DFT results

DFT-r2SCAN predicts that NaYO2 (R-3m) has a ΔH_f of -3.06 eV per atom.